Simulation summary

Na2La2Ti2GeO10 (#139), face: (0 0 1) by r2SCAN, with faces that a learned potential relaxed and DFT didn't → energy of formation of a 5 nm nanocrystal based on surface slabs optimised with an ML potential instead of DFT -2.926 eV per atom
Zr3O (#180) by revTPSS, with faces that a learned potential relaxed and DFT didn't → energy of formation of a 5 nm nanocrystal based on surface slabs optimised with an ML potential instead of DFT -1.161 eV per atom
Cu2InAlSe3S (P1) by r2SCAN+rVV10, with faces that a learned potential relaxed and DFT didn't → energy of formation of a 5 nm nanocrystal based on surface slabs optimised with an ML potential instead of DFT -0.566 eV per atom
NdTaO4 (Pbca) by r2SCAN, with faces that a learned potential relaxed and DFT didn't → energy of formation of a 5 nm nanocrystal based on surface slabs optimised with an ML potential instead of DFT -3.308 eV per atom
Sr4Al6O13 (#217) by r2SCAN+rVV10, with faces that a learned potential relaxed and DFT didn't → energy of formation of a 5 nm nanocrystal based on surface slabs optimised with an ML potential instead of DFT -3.109 eV per atom
CdZn3Se4 (#215) by r2SCAN+rVV10, with faces that a learned potential relaxed and DFT didn't → energy of formation of a 5 nm nanocrystal based on surface slabs optimised with an ML potential instead of DFT -0.684 eV per atom
Sr4IrO6 (R-3c) by r2SCAN+rVV10, with faces that a learned potential relaxed and DFT didn't → energy of formation of a 5 nm nanocrystal based on surface slabs optimised with an ML potential instead of DFT -2.427 eV per atom
B-Ta2O5 by PBEsol, with faces that a learned potential relaxed and DFT didn't → energy of formation of a 5 nm nanocrystal based on surface slabs optimised with an ML potential instead of DFT -2.764 eV per atom
Ca3Al2F12 (#230) by r2SCAN+rVV10, with faces that a learned potential relaxed and DFT didn't → energy of formation of a 5 nm nanocrystal based on surface slabs optimised with an ML potential instead of DFT -3.988 eV per atom
Sr4Ta4O13(O2) (#8) by r2SCAN+rVV10, with faces that a learned potential relaxed and DFT didn't → energy of formation of a 5 nm nanocrystal based on surface slabs optimised with an ML potential instead of DFT -3.068 eV per atom
Mg3V3O8 (R-3m) by r2SCAN, with faces that a learned potential relaxed and DFT didn't → energy of formation of a 5 nm nanocrystal based on surface slabs optimised with an ML potential instead of DFT -2.696 eV per atom
MgCuP (#189) by PBEsol, with faces that a learned potential relaxed and DFT didn't → energy of formation of a 5 nm nanocrystal based on surface slabs optimised with an ML potential instead of DFT -0.340 eV per atom